First-principles data

r²SCAN run on ordered Ba2.5Sr0.5SiO5 (No. 42) finished: E_form = -3.2 eV per atom
HSE06 run on alpha-ThSiO4 finished: computed smallest direct band-gap energy Eg,dir = 7.09 eV, mass density = 6.69 g/cm³; vs measured: density 6.63 g/cm³ (α, zircon type (thorite), grown from tungstate melt)
r²SCAN run on GdTl (No. 123) finished: max. atomic moment = 7.45 Bohr magnetons, net magnetization = 0.00 T, modulus of the electron spin polarization P(EF) = 0.0 %, energetic preference for ferromagnetism over the lowest-lying alternative ordering = -37 meV per magnetic atom
r²SCAN run on C15 TiFe2 (No. 227) finished: mass density = 6.66 g/cm³, E_compound − E_competing phases = -64 meV/atom, E_coh = 4.89 eV per atom, total density of states (TDOS) at EF = 0.70 per eV per atom
GW (G0W0@r2SCAN) run on antifluorite Rb2O finished: computed band-gap energy = 3.1 eV
HSE06+D3 run on ordered InSb0.5As0.5 (No. 115) finished: V/N = 30 Å³ per atom
r2SCAN linear response run on VTcCl6 (No. 149), transition: Néel finished: θCW (linear response) = -300 K, spin-wave bandwidth (linear response) = 61 meV, spin-wave velocity (linear response) = 23.1 km s⁻¹
r²SCAN run on SrIn4 (No. 166) finished: mass density = 5.48 g/cm³, E_compound − E_competing phases = 136 meV/atom, E_coh = 2.55 eV per atom, total density of states (TDOS) at EF = 0.06 per eV per atom
r2SCAN, harmonic run on HoAl2 (No. 227), element: Al finished: square root of the one-axis MSD of aluminum atoms at 298 K calculated with the r²SCAN functional = 0.08 Å
r2SCAN+U run on La2CoO4 (No. 72) finished: E_form = -2.8 eV per atom
HSE06 run on LiTiMnH6 (No. 216) finished: computed smallest direct band-gap energy Eg,dir = 2.52 eV
r²SCAN run on TlCuMnS2 (No. 9) finished: max. atomic moment = 4.00 Bohr magnetons, net magnetization = 0.00 T, energetic preference for ferromagnetism over the lowest-lying alternative ordering = -160 meV per magnetic atom
r2SCAN+rVV10 run on Ra2CaBr6 (P21/c) finished: E_form = -2.4 eV per atom
r2SCAN+rVV10 run on MnPtO3 (No. 62) finished: mass density = 9.35 g/cm³, E_compound − E_competing phases = 277 meV/atom, E_coh = 4.80 eV per atom
r2SCAN+U+rVV10 run on K3Cr4F12 (No. 166) finished: E_form = -2.8 eV per atom
r2SCAN+rVV10 run on CaRu3As2 (No. 191) finished: V/N = 17 Å³ per atom
PBE run on CaEuH4 (No. 11) finished: mass density = 4.30 g/cm³, E_compound − E_competing phases = 4 meV/atom, E_coh = 2.72 eV per atom
PBE run on Y4Cu7Be2Si7 (No. 25) finished: E_form = -0.5 eV per atom
PBE run on FeVO4 (P2/c) finished: mass density = 4.20 g/cm³, E_coh = 5.59 eV per atom; vs measured: FeVO4 (phase not stated): density 3.65 g/cm³ (crystalline phase)
HSE06 run on TlF (No. 63) finished: computed smallest direct band-gap energy Eg,dir = 2.89 eV
r²SCAN run on NaLaNbMoO6 (No. 4) finished: max. atomic moment = 1.43 Bohr magnetons, net magnetization = 0.00 T, energetic preference for ferromagnetism over the lowest-lying alternative ordering = -80 meV per magnetic atom
r²SCAN run on SrCuBiF (No. 129) finished: V/N = 22 Å³ per atom
r2SCAN+rVV10 run on Rb2SiF6 (No. 225) finished: V/N = 16 Å³ per atom
r²SCAN run on Os4Pd2P3 (No. 139) finished: magnetic moment = 0.0 μ_B/atom